Simulation summary

Within r2SCAN+rVV10, the etch step (*O)2SiF2 + CF3(g) → (*O)SiF2• + *OCF3 (CF3• breaking the Si-O back bond, from the O side) on amorphous SiO2 slab carrying 4.1 F atoms per nm² of surface (initial bond lengths of one Si at the site: Si–F 1.56, 1.58 Å and Si–O 1.60, 1.61 Å, 1.61 Å bond cleaved, 1.45 nm² cell) (remark: one patch of a glass that a learned potential made; one site of one small amorphous model; the surface is metastable, as it has a lower form) is found to have a O-C distance at the transition state (a bond that the reaction forms) of 1.65 Å, a silicon–oxygen separation in the transition state for the bond that breaks of 1.82 Å and a TS imaginary frequency (lower bound) of 563 cm⁻¹.